Simulation summary

| formula | system | functional | remark | result |
|---|---|---|---|---|
| V_O near the a-SiO₂/a-InGaZnO₄ interface | 5.9 Å into the amorphous SiO2 from interface 2, total charge 0, reaction: Si-Si + H2 → Si-H + H-Si | HSE06 | one path at one site in one model; may include a change elsewhere in the stack; not checked against measurements | formation energy of the initial state from the neutral site and gas-phase H₂ 0.05 eV; transition-state energy relative to the isolated neutral site and gas-phase H₂ 2.60 eV; energy change from the isolated neutral site and gaseous H₂ to the final state 0.54 eV |
| O vacancy near the interface of monoclinic HfO₂(001) on amorphous SiO₂ | 2.5 Å into the monoclinic HfO2 from interface 1, total charge 0, reaction: among the atoms of the O vacancy + H2, a step that breaks Hf-H and forms Hf-H and Hf-H | HISS | one path at one site in one model; the start was held apart, and is no minimum; not checked against measurements | formation energy of the initial state from the neutral site and gas-phase H₂ 0.27 eV |
| regular Al-O bond near the a-Al₂O₃/a-InGaZn₄O₇ interface | 2.9 Å into the amorphous Al2O3 from interface 1, total charge 0, reaction: Al-O + H2 → Al-H + H-O | r2SCAN | one path at one site in one model; the reactants have a lower arrangement; not checked against measurements | formation energy of the initial state from the neutral site and gas-phase H₂ 1.20 eV |
| regular Hf-O bond near the a-HfO₂/a-Al₂O₃ interface | 1.3 Å into the amorphous HfO2 from interface 1, total charge 0, reaction: Hf-O + H2 → Hf-H + H-O | r²SCAN+rVV10 | one path at one site in one model; the bonds that change differ from those named; not checked against measurements | formation energy of the initial state from the neutral site and gas-phase H₂ 1.10 eV; transition-state energy relative to the isolated neutral site and gas-phase H₂ 1.22 eV; energy change from the isolated neutral site and gaseous H₂ to the final state 0.46 eV |
| regular Si-O bond near the interface of SiO2 on Si0.75Ge0.25(001) strained to Si | 0.8 Å into the amorphous SiO2 from interface 1, total charge 0, reaction: Si-O + H2 → Si-H + H-O | RPBE | one path at one site in one model; not checked against measurements | formation energy of the initial state from the neutral site and gas-phase H₂ 0.15 eV; transition-state energy relative to the isolated neutral site and gas-phase H₂ 3.18 eV; energy change from the isolated neutral site and gaseous H₂ to the final state 2.55 eV |
| regular Hf-O bond near the a-HfO₂/a-In₂O₃ interface | 1.5 Å into the amorphous HfO2 from interface 2, total charge 0, reaction: among the atoms of Hf-O + H2, a step that breaks In-O, In-O, In-O, In-O, In-O, O-Hf and H-H and forms In-O, In-O, In-O, In-O, In-O, In-O, In-O, O-H and O-H | HISS | one path at one site in one model; an end point may not be fully relaxed; may include a change elsewhere in the stack; not checked against measurements | formation energy of the initial state from the neutral site and gas-phase H₂ 0.70 eV |
| V_O near the a-Al₂O₃/a-InGaZnO₄ interface | 0.2 Å into the amorphous InGaZnO4 from interface 1, total charge 0, reaction: the O vacancy + H2 → 2 H on its cations | r²SCAN+rVV10 | one path at one site in one model; not checked against measurements | formation energy of the initial state from the neutral site and gas-phase H₂ 0.25 eV; energy change from the isolated neutral site and gaseous H₂ to the final state 0.74 eV |
| V_O near the a-HfO₂/a-InGa₃Zn₂O₈ interface | 2.6 Å into the amorphous InGa3Zn2O8 from interface 2, total charge 0, reaction: the O vacancy + H2 → 2 H on its cations | r²SCAN+rVV10 | one path at one site in one model; the H2 is bound to the site; not checked against measurements | formation energy of the initial state from the neutral site and gas-phase H₂ 0.87 eV; transition-state energy relative to the isolated neutral site and gas-phase H₂ 1.26 eV; energy change from the isolated neutral site and gaseous H₂ to the final state 0.09 eV |